{"compound": "ZnSr2O3", "space_group": "P-3m1, no. 164", "method": "DFT (LDA)", "formation energy [eV/atom]": -2.64}
{"compound": "SnMnInTlI6", "space_group": "R3, no. 146", "method": "DFT-PBEsol", "formation energy [eV/atom]": -0.60}
{"compound": "Sn4B2TeSe", "space_group": "P-6m2, no. 187", "method": "MS1", "formation energy [eV/atom]": 0.37}
{"compound": "SnAu2U", "space_group": "R-3m, no. 166", "method": "MACE-MPA-0 (machine-learned potential)", "formation energy [eV/atom]": -0.22}
{"compound": "Mn2La", "space_group": "Fd-3m, no. 227", "method": "mBEEF", "remark": "not the ground state", "formation energy [eV/atom]": 0.17}
{"compound": "okayamalite (Ca2B2SiO7)", "method": "SevenNet-0 (machine-learned potential)", "formation energy [eV/atom]": -2.88}
{"compound": "Heusler SnCuNi2", "method": "DFT-PBEsol", "formation energy [eV/atom]": -0.17}
{"compound": "NbO2", "space_group": "C2/m", "experiment": "NbO2 (deformed rutile, I41/a): formation enthalpy = -187.8 kcal/mol (298.15 K, third-law analysis of data at 1100-1300 K, equilibrium with Nb)", "method": "MACE-MPA-0 (machine-learned potential)", "formation energy [eV/atom]": -2.58}
{"compound": "Al2Cd2S4Se", "space_group": "P-3m1, no. 164", "method": "r2SCAN+D3(BJ)", "formation energy [eV/atom]": -1.00}
{"compound": "Ge6NbTe8", "space_group": "R-3, no. 148", "method": "rev-vdW-DF2", "formation energy [eV/atom]": -0.02}
{"compound": "PtCuNi2Al4", "space_group": "Amm2", "method": "DFT-PBEsol", "formation energy [eV/atom]": -0.64}
{"compound": "GaAu3", "space_group": "Immm, no. 71", "method": "DFT-r2SCAN", "formation energy [eV/atom]": -0.07}